Computed values

θ-Al2O3, complex of interstitial hydrogen and magnesium at the aluminum position (H_i–Mg_Al), energetically preferred configuration in each charge state
functional: HSE06
remark: the supercell may bias an open shell's anisotropy; not checked against measurements
change in formation energy per unit tensile biaxial strain in the (001) plane for charge state +1 with the Fermi level at the valence band maximum: -182 meV/%
strain derivative of the defect formation energy under uniaxial tension along [100], charge state +1, Fermi level at the VBM: -65 meV/%

Ni (space group Fm-3m), vacancy-trapped chlorine, 1 bar Cl2 atmosphere, ferromagnetic host with equilibrium vacancy content, ignoring any compound formation
functional: r2SCAN on rescaled RPBE geometries
remark: not checked against measurements; this functional tends to overestimate metals' moments
base-10 logarithm of the solid solubility of chlorine at 100 °C in atoms per matrix atom: -35.4
base-10 logarithm of the solid solubility of chlorine at 400 °C in atoms per matrix atom: -20.8
base-10 logarithm of the solid solubility of chlorine at 800 °C in atoms per matrix atom: -14.0